Computed values

According to DFT-r2SCAN, monoclinic Fe3Co [#11] has a resistivity times mean free path along worst axis of 12.9 ×10⁻¹⁶ Ω m² and a spin polarisation of current of 75 %.